DFT results

| Formula | Space group | Case | Theory | Surface energy [J/m^2] |
|---|---|---|---|---|
| La3Ni3Si7 | Amm2 | (113) surface, no spin | r²SCAN | 1.3 |
| PdGa2 intermetallic | Fm-3m | (110)-oriented surface | r²SCAN | 1.1 |
| Po2Te3(01-18) slab | R-3m | - | r2SCAN+rVV10 | 0.3 |
| 2H-GeSi(21-30) slab | - | - | r²SCAN | 1.3 |